DFT results

crystal, space group, theory, result
CuZn2GaTe4, "I-42m, tetragonal", r2SCAN+rVV10, D_calc 5.85 g/cc; E_compound − E_competing phases 5 meV per atom; E_coh 2.99 eV atom⁻¹
BaBiF5, "P21/c, monoclinic", r2SCAN+rVV10, D_calc 6.58 g/cc; E_compound − E_competing phases 29 meV per atom; E_coh 4.67 eV atom⁻¹
LuCo3B2, "P6/mmm, hexagonal", r²SCAN, D_calc 9.91 g/cc; E_coh 5.59 eV atom⁻¹; DOS at the Fermi level 0.342 per eV per atom
In2BiSb, "I-42d, tetragonal", r2SCAN+rVV10, D_calc 6.42 g/cc; E_compound − E_competing phases 2 meV per atom; E_coh 2.78 eV atom⁻¹; DOS at the Fermi level 0.00 per eV per atom